DFT results

| Compound | Symmetry | Theory | Result |
|---|---|---|---|
| trigonal TaNbCN | P3m1 | MS2 | near-Fermi-level density of states (DOS, window half-width ≈ 0.2 eV) 0.404 states/eV per atom; Fermi velocity averaged over the Fermi surface 4.559 10⁵ m/s |
| hexagonal LuMn$_{6}$Sn$_{4}$Ge$_{2}$ | P6/mmm | optB86b-vdW | net magnetic moment μ 0.93 Bohr magnetons per atom |